DFT (r2SCAN) predicts that Li2CdSiSe4 (Pmn21) has an onset of strong absorption (10 per μm) of 3.466 eV, a reflectance at 589 nm of 18.19 %, a refractive index at 589 nm of 2.487, an extinction coefficient at 589 nm of 0.000, a refractive index at 193 nm of 2.502 and an extinction coefficient at 193 nm of 1.439.

hybrid DFT (HSE06) predicts that CaZrNb2O8 (I-4m2) (+1.5% shear strain between [110] and [001]) has an onset of strong absorption (10 per μm) of 5.868 eV, a reflectance at 589 nm of 11.01 %, a refractive index at 589 nm of 1.993, an extinction coefficient at 589 nm of 0.000, a refractive index at 193 nm of 2.766 and an extinction coefficient at 193 nm of 0.484.

hybrid DFT (HSE06) predicts that ordered Ba0.5Ca0.5Cd2As2 (Cmmm, No. 65) has an onset of strong absorption (10 per μm) of 1.562 eV, a reflectance at 589 nm of 43.47 %, a refractive index at 589 nm of 4.295, an extinction coefficient at 589 nm of 1.534, a refractive index at 193 nm of 0.965 and an extinction coefficient at 193 nm of 2.087.

hybrid DFT (HSE06) predicts that HfSiC2 (R3m, No. 160) (+2.25% strain applied along the [0001] axis) has an onset of strong absorption (10 per μm) of 2.344 eV, a reflectance at 589 nm of 31.41 %, a refractive index at 589 nm of 3.533, an extinction coefficient at 589 nm of 0.236, a refractive index at 193 nm of 2.420 and an extinction coefficient at 193 nm of 1.592.

hybrid DFT (HSE06) predicts that tetragonal InTe (I4/mcm, No. 140) has an onset of strong absorption (10 per μm) of 1.965 eV, a reflectance at 589 nm of 40.74 %, a refractive index at 589 nm of 4.445, an extinction coefficient at 589 nm of 0.599, a refractive index at 193 nm of 1.126 and an extinction coefficient at 193 nm of 2.213.

Hartree-Fock predicts that MgHg2Zn3Se6 (Pmm2, No. 25) has an onset of strong absorption (10 per μm) of 8.069 eV, a reflectance at 589 nm of 10.06 %, a refractive index at 589 nm of 1.929, an extinction coefficient at 589 nm of 0.000, a refractive index at 193 nm of 2.180 and an extinction coefficient at 193 nm of 0.000.

Hartree-Fock gives Ba3SnO4 (Amm2, No. 38) an onset of strong absorption (10 per μm) of 9.513 eV, a reflectance at 589 nm of 7.214 %, a refractive index at 589 nm of 1.734, an extinction coefficient at 589 nm of 0.000, a refractive index at 193 nm of 1.872 and an extinction coefficient at 193 nm of 0.000.

v2-sregTM predicts that ordered Cd0.75Hg0.25S (Amm2, No. 38) ((010) plane strained biaxially by +1.5%) has an onset of strong absorption (10 per μm) of 2.404 eV, a reflectance at 589 nm of 20.98 %, a refractive index at 589 nm of 2.640, an extinction coefficient at 589 nm of 0.337, a refractive index at 193 nm of 2.195 and an extinction coefficient at 193 nm of 1.541.

MN15-L predicts that Li4CdN2 (C2/m) (+2.4% biaxial strain in the (0001) plane, other dimensions held) has an onset of strong absorption (10 per μm) of 2.184 eV, a reflectance at 589 nm of 29.20 %, a refractive index at 589 nm of 3.306, a refractive index at 193 nm of 1.406 and an extinction coefficient at 193 nm of 1.126.

DFT (LDA) predicts that Ca3As2 (P63/mmc, No. 194) has an onset of strong absorption (10 per μm) of 2.082 eV, a reflectance at 589 nm of 33.03 %, a refractive index at 589 nm of 3.626, an extinction coefficient at 589 nm of 0.507, a refractive index at 193 nm of 1.254 and an extinction coefficient at 193 nm of 1.746.

hybrid DFT (HSE06) gives SrZrTeO6 (P312, No. 149) (at p = 3 GPa) an onset of strong absorption (10 per μm) of 5.931 eV, a reflectance at 589 nm of 8.271 %, a refractive index at 589 nm of 1.807, an extinction coefficient at 589 nm of 0.000, a refractive index at 193 nm of 2.100 and an extinction coefficient at 193 nm of 0.496.

MS2 predicts that SnPt2S4Se2 (P3m1) has an onset of strong absorption (10 per μm) of 1.590 eV, a reflectance at 589 nm of 44.80 %, a refractive index at 589 nm of 4.158, an extinction coefficient at 589 nm of 1.877, a refractive index at 193 nm of 2.497 and an extinction coefficient at 193 nm of 1.867.

DFT (r2SCAN) gives Bi2O2Se (Immm) (on the lattice of Bi2O2S) (remark: doubtful: a control may not isolate what it is meant to, or may not be quite as described) an onset of strong absorption (10 per μm) of 2.021 eV, a reflectance at 589 nm of 37.37 %, a refractive index at 589 nm of 4.048, an extinction coefficient at 589 nm of 0.608, a refractive index at 193 nm of 1.220 and an extinction coefficient at 193 nm of 2.342.

DFT-PBEsol gives PbTiGeO5 (C2/c) an onset of strong absorption (10 per μm) of 2.794 eV, a reflectance at 589 nm of 22.27 %, a refractive index at 589 nm of 2.787, an extinction coefficient at 589 nm of 0.013, a refractive index at 193 nm of 2.183 and an extinction coefficient at 193 nm of 1.315.

r²SCAN+D4 predicts that O (P42/mnm) (at 6 GPa) has an onset of strong absorption (10 per μm) of 6.316 eV, a reflectance at 589 nm of 4.196 %, a refractive index at 589 nm of 1.515, an extinction coefficient at 589 nm of 0.000, a refractive index at 193 nm of 2.100 and an extinction coefficient at 193 nm of 0.229. When O2 (solid) at ambient pressure is measured, the refractive index is 1.25 (4 K).

DFT-PBEsol predicts that AgH2OCl (Pmma, No. 51) ((001) biaxial strain, ε∥ = +2%, ε⊥ = 0) has an onset of strong absorption (10 per μm) of 3.679 eV, a reflectance at 589 nm of 11.79 %, a refractive index at 589 nm of 2.045, an extinction coefficient at 589 nm of 0.016, a refractive index at 193 nm of 1.928 and an extinction coefficient at 193 nm of 0.649.